Simulation summary

## In₂Al₂P₃As (Cmm2, orthorhombic)
mBEEF results
calculated energy gap: 1.86 eV

## CaSnP₂ (I4̄2d, tetragonal)
DSH results
calculated energy gap: 2.21 eV

## C (R3̄m, rhombohedral), +1.2% shear deformation between [11̄00] and [0001]
MS2 results
calculated energy gap: 0.00 eV
expt.: C (diamond, Fd-3m): band gap 5.45 eV (undoped)

## Cu2HgSiSe2S2 (Fmm2)
GW (G0W0 from r²SCAN) results
calculated energy gap: 0.83 eV

## Cu₂SnBr₆ (R3̄, rhombohedral), P = 4 GPa
HSE06+D3 results
calculated energy gap: 1.78 eV

## Mg2AuCu3 (R-3m)
DFT-PBEsol results
calculated energy gap: 0.00 eV

## Sr2OI2 (Ibam), -1% biaxial strain in the (100) plane
r²SCAN+D4 results
calculated energy gap: 3.78 eV

## Ba6SeTe3S2 (C2)
LMBJ results
calculated energy gap: 2.42 eV